methylated amorphous SiO2 (a model of SiOCH), with 2.8 Si-CH3 and 1.4 OH per nm², TaCl5 adsorbed on a full inhibitor layer of (dimethylamino)trimethylsilane (bound by SiMe3(NMe2) + H* → SiC3H9* + C2H7N; 0.7 per nm²), 1.45 nm² cell by r2SCAN+rVV10 (remark: one patch of a glass that a learned potential made; the slab may have a lower form) => shortest distance from the molecule's Cl to the surface's H 2.76 Å, precursor Ta height relative to the top of the undisturbed layer (highest heavy atom) -0.5 Å, net molecular charge in the adsorbed state (Bader partitioning) 0.01 e
amorphous Si3N4 with 4.3 NH2 and 4.3 NH per 100 Å² of surface, HfCl4 adsorbed on a full inhibitor layer of methanesulfonic acid (bound by MeSO3H + NH2* → CH3SO3* + NH3; 3.4 per nm²), less one molecule per cell,, slab cell with a surface area of 1.16 nm² by r2SCAN+rVV10 (remark: a better pose may have been missed; one patch of a glass that a learned potential made; the slab has a lower form) => shortest distance from the molecule's Cl to the surface's H 2.57 Å, smallest separation between an Hf atom of the molecule and an O atom of an inhibitor 2.22 Å, precursor Hf height relative to the top of the undisturbed layer (highest heavy atom) 0.7 Å, net molecular charge in the adsorbed state (Bader partitioning) -0.04 e